Simulation summary

amorphous In3GaZn2O8 capped with amorphous HfO2, added O atom (bonded to 1 Zn at 1.96 Å, 1 Hf at 2.08 Å and 1 In at 2.12 Å; 0.7 Å into the amorphous HfO2 from the interface) at interstitial O (charge -2; 0.7 Å into the amorphous HfO2 from the interface) in a stack; r2SCAN ΔSCF on HSE06 geometries (remark: atoms' shifts narrowly missed their lab check; one small model of the interface; includes a wider rearrangement of the stack); O 1s chemical shift from the average binding energy in the bulk-like region of the amorphous HfO2 in the absence of the defect: -1.40 eV
bare, unpassivated (10-10) GaN, O atom (in HO2; bonded to H and O, and to Ga of the surface; donating an H bond to N) of reacted H2O2 (split into HO2 (on Ga) and H (on N)), coverage 1.01 per nm²; PBEsol ΔSCF on r2SCAN+rVV10 geometries (remark: not checked against measurements; other products may be lower; less sure, as electrons probably drifted into a level that the hole pulls down); O 1s core-level shift with respect to O bound to H and another O in gaseous H2O2: -2.23 eV
bare, unpassivated (110) In0.5Ga0.5As, O atom (bonded to H and C) of intact adsorbed HCOOH, coverage 0.69 per nm²; r2SCAN ΔSCF on r2SCAN+rVV10 geometries (remark: not checked against measurements; the alloy is an ordered stand-in; less sure, as electrons probably drifted into a level that the hole pulls down); change in oxygen 1s binding energy from that of oxygen bonded to hydrogen and carbon in HCOOH vapor: -1.80 eV; final-state (screening) part of the O 1s shift relative to O bonded to H and C in gaseous HCOOH: -2.73 eV
MgO (Fm-3m), vanadium (V, which isn't a vacancy) on Mg's site, charge +3, atom: O with 1 V at 1.90 Å and 5 Mg at 2.16 to 2.40 Å, 1.9 Å from the defect; HSE06 ΔSCF on r2SCAN geometries (remark: such values missed their lab check); O 1s core-level shift relative to the perfect crystal: 2.04 eV